The band of the As-H stretch of AsH2 bonded to Ge (2 modes per cell) at the reacting site after the step AsH3(g) → AsH2* + H* (at the two atoms of one dimer (bare Ge and bare Ge)) on clean Si(001)-2×1, with its top two layers of Ge (2.4 nm² cell) was studied in DFT (PBEsol) (remark: the product may have lower forms), where its mean length of the stretching bonds equals 1.541 Å.